Calculated properties

At the r²SCAN level, Pd migration by the vacancy mechanism in WSi2 (I4/mmm) (on Si's site, paired with a vacancy of Si, rich limits set by the pure elements or spontaneous vacancies, ignoring other compounds) (remark: this method missed its lab check; may not be converged with the cell's size; diffusion in real samples may be far faster) shows an activation energy of diffusion with equilibrium vacancies (W-rich) of 2.49 eV and an activation energy of diffusion with equilibrium vacancies (Si-rich) of 2.95 eV.
According to PBEsol on r²SCAN geometries, Au diffusion via vacancies in hexagonal Zr (P63/mmc, no. 194) (Zr-site substitutional–vacancy pair, vacancy also on the Zr site) (remark: the same calculation in r2SCAN missed its lab check on differences between solutes) has an activation energy of diffusion with equilibrium vacancies of 3.00 eV and an activation energy of diffusion at a fixed vacancy concentration of 0.82 eV.
According to RPBE on r²SCAN geometries, Cd diffusion via vacancies in orthorhombic TiSi2 (Fddd, no. 70) (substitutional on the Si site, paired with a Si vacancy, a < b < c setting, chemical potentials limited by the elemental phases or spontaneous vacancy formation, competing compounds neglected) (remark: the same calculation in r2SCAN missed its lab check; diffusion in real samples may be far faster) has an activation energy of diffusion with equilibrium vacancies (Ti-rich) of 2.02 eV and an activation energy of diffusion with equilibrium vacancies (Si-rich) of 2.79 eV.
At the RPBE on r²SCAN geometries level, Cu diffusion via vacancies in cubic RuSi (Pm-3m, no. 221) (Si sublattice, paired with V_Si, rich limits at the elemental references or the onset of spontaneous vacancy formation, other compounds not considered) (remark: the same calculation in r2SCAN missed its lab check; may not be converged with the cell's size; diffusion in real samples may be far faster) shows an activation energy of diffusion with equilibrium vacancies (Ru-rich) of 2.21 eV and an activation energy of diffusion with equilibrium vacancies (Si-rich) of 2.68 eV.